Calculated properties

* VPd6Bi (#123): r2SCAN meta-GGA electron occupation of the 3d subshell per vanadium atom 3.6, barycentre of the filled part of the V 3d band referenced to the Fermi energy -1.93 eV, electron occupation of the 4d subshell per palladium atom 9.3, barycentre of the filled part of the Pd 4d band referenced to the Fermi energy -3.00 eV, electron occupation of the 6s subshell per bismuth atom 1.7, barycentre of the filled part of the Bi 6s band referenced to the Fermi energy -11.42 eV
* BaW4O12 (#229): r2SCAN+U m(W) 0.06 Bohr magnetons
* MgHfPt6 (#123): r2SCAN meta-GGA ε″ (interband, 0.5 eV) 23, ε″ (interband, 0.75 eV) 35, ε″ (interband, 1 eV) 31, ε″ (interband, 1.25 eV) 27, ε″ (interband, 1.5 eV) 26, ε″ (interband, 2 eV) 27
* In2GeI8 (#12): r2SCAN+rVV10 electron effective mass m* parallel to the reciprocal axis a* 0.31 m_e, conduction-band effective mass along b 0.40 m_e, electron effective mass along the c axis 2.8 m_e
* TcO(SO4) (#15): r2SCAN meta-GGA dNN(S–O) 1.45 Å, dNN(Tc–O) 1.82 Å
* MgZr3Cu4 (I4/mmm): r2SCAN meta-GGA 400–700 nm absorption cross section per volume of a sphere in water in the small-particle limit 18 μm²/μm³, 700–1350 nm absorption cross section per volume of a sphere in water in the small-particle limit 7.4 μm²/μm³
* SrNbF6 (C2): r2SCAN meta-GGA average Bader charge of Sr 1.77 e, average Bader charge of Nb 2.74 e, average Bader charge of F -0.75 e
* Cs6NbP4 (P63mc): r2SCAN+rVV10 magnetisation μ0M 0.025 T, spin polarisation P(EF) -81 %
* RbLi2Be2H7 (#62): r2SCAN meta-GGA electron occupation of the 4p subshell per rubidium atom 6.0, Rb 4p-band center vs. VBM (occupied states) -9.34 eV, electron occupation of the 1s subshell per hydrogen atom 1.2, H 1s-band center vs. VBM (occupied states) -1.84 eV
* Ca2Ag2Au15 (#166): r2SCAN meta-GGA average Bader charge of Ca 1.54 e, average Bader charge of Ag 0.20 e, average Bader charge of Au -0.23 e
* Tl4Ba3O9 (R3): HSE06 hybrid DFT computed minimum direct band gap 0.98 eV, computed SOC-corrected band gap 0.93 eV, computed lowest direct bandgap including spin-orbit interaction 0.93 eV
* Sc4GeC2Sb (P-6m2): r2SCAN meta-GGA total DOS at the Fermi energy calculated with SOC 0.30 per eV per atom
* ZrTiGe2Sb2 (#99): r2SCAN meta-GGA closest Ge–Ge contact distance 2.66 Å, dNN(Ti–Ge) 2.76 Å, dNN(Ti–Sb) 2.88 Å, dNN(Zr–Ge) 2.88 Å, dNN(Zr–Sb) 2.95 Å
* GdTa3O9 (#62): r2SCAN meta-GGA dNN(Ta–O) 1.93 Å, dNN(Gd–O) 2.39 Å
* Y2Ru2CP2 (#12): r2SCAN meta-GGA reflectivity at 450 nm 45 %, reflectivity at 550 nm 48 %, reflectivity at 633 nm 51 %, reflectivity at 650 nm 51 %
* Ti4PdPt (#123): r2SCAN meta-GGA zz component of the Pd electric-field-gradient tensor in its principal axis system -7.75 ×10²¹ V/m², quadrupole asymmetry parameter for palladium 0.00, absolute value of eQV_zz/h at the palladium nucleus 124 MHz, frequency of the uppermost Pd NQR line 37.1 MHz